Simulation summary

monoclinic Cs2SiOS2 in #12 was studied in hybrid DFT (HSE06), where its computed Eg (direct) equals 4.55 eV.
Within r2SCAN+rVV10 with independent particles and HSE06's gap, at long wavelengths, hexagonal Ba3SrTa2O9 in #176 (gap: HSE06, wavelength: 589, thickness: 500) is found to have an index of refraction n(λ → ∞) at the independent-particle level of 1.93 and a long-wavelength birefringence in the independent-particle approximation of 0.063.
Within r2SCAN, from the optical spectrum, cubic RbMoO3 in #221 is found to have a plasma frequency of the conduction electrons of 4.95 eV.
Within DFT (PBEsol), tetragonal SrMgSi3 in #107 is found to have a volume of 20.9 A^3/atom.
cubic RhHg2 in #225 was studied in isotropic Eliashberg theory in PBEsol, where its superconducting transition temperature from isotropic Eliashberg theory equals 0.0 K.
Within r2SCAN+D4, averaged at 300 K, orthorhombic Ga4P3HS in #31 is found to have an average effective mass of holes of 0.33 mₑ.
Within r2SCAN+rVV10, tetragonal Ca3BiF4 in #123 is found to have a formation energy ΔEcp relative to the most competing phases of 1 meV per atom and a total DOS at the Fermi energy of 0.07 per eV per atom.
monoclinic KGa2H2Te in #8 was studied in DFT (r2SCAN), where its total magnetic moment per atom equals 0.00 Bohr magnetons per atom.
Within DFT (PBEsol), tetragonal LiPt2In in #123 is found to have a 300 K nanowire resistivity for a square cross section 8 nm on a side of 12.9 uOhm cm.
Within DFT (r2SCAN), tetragonal Rb2KZrOF5 in #107 is found to have a volume of 19.2 A^3/atom.
Within Boltzmann equation in r2SCAN, ZnF2 in I4/m (temperature: 300) is found to have a Tr(κL)/3 at 300 K from DFT (r2SCAN) and the Boltzmann transport equation of 4.54 W/m·K.
cubic Cs2CaGeBr6 in #225 was studied in r2SCAN+rVV10, where its formation energy equals -1.72 eV per atom.